First-principles data

When the etch reaction CuCl(s) + CO(g) → CuCl(CO)(g) of CuCl(s) in F-43m is calculated with HSE06-D3(BJ)//r2SCAN+rVV10 (remark: only r2SCAN+rVV10 has a lab check's verdict), the overall reaction energy, normalized per atom removed is 0.72 eV.